Within r2SCAN meta-GGA, interstitial P (P(i)) in Mo3Si (trimolybdenum silicide) in Pm-3n (alternative low-energy configuration, P coordinated to 1 Si and 5 Mo, 1.42 Å from the closest Si site of the defect-free lattice) is found to have a shortest P-Si distance of 2.07 Å and a shortest P-Mo distance of 2.16 Å.